{"compound": "AlIn", "space_group": "P4/mmm", "method": "DFT-PBE", "remark": "doubtful: it includes the strain energy of another functional's geometry", "mixing enthalpy (reference states: Al and In, both in space group Fm-3m) [meV per atom]": 181.4}
{"compound": "AlIn3", "space_group": "Pm-3m", "method": "DFT-PBE", "remark": "doubtful: the cell and its end members may not have kept one structure", "mixing enthalpy (reference states: Al and In, both in space group Fm-3m) [meV per atom]": 122.7}